Calculated properties

When CCHCHCC on Ir(211) with 3.7 preadsorbed O atoms per nm² (slab cell with a surface area of 1.09 nm²) is calculated with rev-vdW-DF2, the Bader charge on the adsorbate (net) is -0.62 e, the adsorption-induced work function change is -0.65 eV and the largest harmonic frequency of the adsorbed species is 3089 cm⁻¹.